First-principles data

| Compound | Space group | System | Theory | Remark | Result |
|---|---|---|---|---|---|
| Si–C bond-breaking reaction of Si(OH)₃-CH₂SiH₃ (a cluster modeling SiC or SiCO) with HF₂⁻ in water | - | no further explicit waters, etchant at 1 mol/L, associative path | ωB97M-V/SMD//B3LYP-D4 | this method missed its lab check; with so few waters the separated reactants lie too high, so the etchant seems too reactive | G(reactant complex) − G(separated reactants) at 25 °C -3.0 kJ/mol; ΔG‡(TS1) vs. separated reactants (Si–F formation, 25 °C) 37.4 kJ/mol; free energy of the adduct intermediate relative to the isolated reactants at 25 °C 21.5 kJ/mol; Gibbs energy of the Si–C cleavage/H-transfer transition state (TS2) at 25 °C measured from the reactants at infinite separation 118.5 kJ/mol; Gibbs free energy of the product complex relative to the separated reactants at 25 °C -106.8 kJ/mol |
| fluorine-terminated silicon (100)-(2×1) with one fluorine atom at each end of every dimer | - | band of the Si-F stretch of F bonded to Si (8 modes per cell), lateral cell size 1.2 nm² | r²SCAN+rVV10 | - | ω_harm (intensity-weighted mean) 893 cm-1 |
| gas-phase dissociation AlMe2(NH3)⁺ → AlMe(NH3)⁺ + CH3 | - | - | ωB97M-V//ωB97X-D3(BJ) | not checked against measurements | 0 K dissociation energy 3.76 eV |
| orthorhombic antipolar HfO₂ (space group No. 61, Pbca) containing magnesium on 3.12% of its cation sites and charge-balancing oxygen vacancies on 1.56% of its O sites | - | unstressed, disorder represented by a single Hf₃₁MgO₆₃ quasirandom cell | r²SCAN+rVV10 | not checked against measurements | shortest axis of the pseudocubic unit cell 4.990 Å; b_pc (a_pc ≤ b_pc ≤ c_pc) 5.059 Å; long-axis lattice parameter of the pseudocubic cell 5.212 Å |
| clean Al(111) surface | - | surface Al atom (bonded to 9 Al, and to Hf of the adsorbate; level with the adsorbate-free surface's top heavy atom; one of 3 alike) beside the adsorbed product of the step HfCl4 → HfCl3* + Cl*, adsorbed at a surface density of 0.91 × 10¹⁴ per cm² | r²SCAN+rVV10 | the product may have lower forms | d_min(Al–Al) 2.79 Å; d_max(Al–Al) 2.85 Å; substrate–adsorbate bond distance d(Al–Hf) 3.02 Å |
| AlN (aluminium nitride) | - | Al-site Si, q = +1, defect density 1×10²⁰ cm⁻³, without phonon-carrier scattering, orientational average | r²SCAN + T-matrix and Boltzmann transport | this method missed its lab check on dopants that give free carriers; the defect's scattering is probably a little low | phonon heat conductivity at a temperature of 200 K 603 W/(m·K); phonon heat conductivity at a temperature of 400 K 205 W/(m·K); phonon heat conductivity at a temperature of 600 K 124 W/(m·K) |
| diamond-structure Ge (Fd-3m) in which Sn replaces 1.56% of the atoms (N_Sn = 6.8×10²⁰ cm⁻³) | - | neutral dopants in a periodic supercell, undoped r2SCAN lattice parameters, without SOC, CBM taken at L | LAK on r²SCAN geometries | not checked against measurements | VBM shift upon doping, with host-core alignment 0.022 eV; spectral weight P_Km(k) of the valence band edge state 99 %; proportion of the VBM wavefunction residing on Sn 2.6 %; ΔE_C on doping (host-core aligned) 0.017 eV; spectral weight retained by the conduction band edge 98 %; Sn contribution to the conduction band minimum 0.7 % |
| O diffusion along the (11-22)[1-100] symmetric tilt grain boundary in hcp Ru | - | - | DFT (PBEsol) | the same calculation in r2SCAN missed its lab check | interstitial O E_m ∥ [11̄00] 1.17 eV; interstitial O E_m ∥ [112̄3̄] 0.80 eV |
| F on O's site in amorphous In-Ga-Zn oxide (In:Ga:Zn = 1:2:1) | - | at an O site originally bonded to Ga at 1.82 Å, Ga at 1.90 Å, In at 2.20 Å, Fermi level at the conduction band minimum, against ½F2 and ½O2 | HSE06 hybrid DFT | a learned potential made the glass; not checked against measurements; one site in one model | defect formation energy, q = +1 -0.70 eV |
| thermal ALD of Rh on Rh(111) from Rh(EtCp)(cod), then H2O | - | doses: 10 Pa for 2 s then 100 Pa for 10 s, with 5 s purges, cod: 1,5-cyclooctadiene | a mean-field microkinetic model on optB88-vdW//rev-vdW-DF2 (worse than guessing on published processes) | this model missed its lab check; the model has no sink for the precursor's carbon, so any that stays limits growth; no sign that the precursor is stable | high-temperature end of the ALD window for a scan from 50 to 400 °C 400 °C |
| bare Co(0001) | - | ordered monolayer of the phosphonic acid C11H23O3P (R-PO(OH)2 → RPO3H* + ½ H2, R = undec-10-enyl), 3.17 molecules per nm², 1 per cell | rev-vdW-DF2 | not checked against measurements | ΔE_rxn per molecule (vs uncoated surface + gas, negative if favourable) -2.47 eV; reaction energy per unit area relative to the uncoated surface and gas-phase molecules (negative = favorable) -7.8 eV/nm²; substrate work function before coating 5.22 eV |
| SrCu | P6₃/mmc, No. 194 | crystal structure from r2SCAN | LAK | without dispersion, so weakly bound layers or chains may lie too far apart | v_F (Fermi-surface average) 6.34 ×10⁵ m/s |
| rupture of the silicon–oxygen bond of the low-k organosilicate model compound Si(CH₃)₂(OH)-OSiH₃ by HF in an aqueous medium | - | 3 additional explicit water molecules, 1 M etchant, associative mechanism | LC-ωPBE-D3(BJ)/SMD//B3LYP-D4 | this method missed its lab check | G(reactant complex) − G(separated reactants) at 25 °C 24.2 kJ/mol; ΔG‡(TS1) relative to separated reactants (Si–F formation + 3 H transfers, 25 °C) 85.0 kJ/mol; ΔG of the first intermediate (adduct) vs. separated reactants at 25 °C 76.1 kJ/mol; second-intermediate free energy referenced to the free reactants (adduct, 25 °C) 78.9 kJ/mol; Gibbs free energy of the product complex relative to the separated reactants at 25 °C 14.8 kJ/mol |
| hydroxylated (1̄11) surface of monoclinic ZrO₂, with 4.5 bridging OH groups per nm² | - | reaction O-H* + Hf(NMe2)4 → O-Hf(NMe2)3* + HNMe2 (Hf(NMe2)4 = tetrakis(dimethylamido)hafnium), lateral cell area: 1.33 nm² | ωB97M-V//r²SCAN+rVV10 | r2SCAN+rVV10 missed its lab check on barriers | transition-state energy relative to the separated reactants -2.64 eV |
| bare wurtzite ZnO(10-10) | - | ligand transfer O* + Htfac → O-H* + tfac* (tfac = trifluoroacetylacetonate), which hands tfac to a top Zn atom (originally bonded to 3 O), 1.34 nm² cell | rev-vdW-DF2//r²SCAN+rVV10 | not checked against measurements; a higher saddle may lie on the way; a lower path may exist; the saddle covers only a later part of the step; the saddle covers only part of the step; the saddle may be that of another motion | reverse barrier 0.37 eV |
| boron- and lutetium-codoped wurtzite AlN, with 8.33% and 8.33% of cation sites occupied, respectively | - | fully relaxed, single Al₄₀B₄Lu₄N₄₈ SQS, single domain | HSE06 hybrid DFT | not checked against measurements | e33 1.62 C/m²; e31 -0.53 C/m²; e15 -0.30 C/m²; e31,f -1.12 C/m² |